- VTiCN (R3m), at 5 GPa: DFT (r2SCAN) V/N 9.1 Å3/atom
- Sc₃SiC (Pm3̄m, no. 221): hybrid DFT (HSE06) V/N 17.2 Å3/atom
- Ba₂CaBi₂ (P3̄m1, no. 164): hybrid DFT (HSE06) ΔEf -1.00 eV/atom
- LaNiGa₅ (P4/mmm, no. 123): HSE03 calculated bandgap energy 0.00 eV
- Cd₂Mg₃ZnS₂Se₄ (P1, no. 1): DFT (r2SCAN) average electron effective mass 0.19 m0
- RhCu₇ (Fm3̄m, no. 225): hybrid DFT (HSE06) min. optical phonon freq. at Γ (imag. as negative) 101.8 1/cm
- TiMo2S5Se (P3m1): DFT (r2SCAN) near-Fermi-level density of states (DOS, window half-width ≈ 0.2 eV) 0.202 states/eV per atom
- Y3AlN (Pm-3m): hybrid DFT (HSE06) V/N 21.6 Å3/atom